{"compound": "olivine-type Mg2SiSe4", "method": "r2SCAN+rVV10", "formation energy from the elements [eV/atom]": -1.08}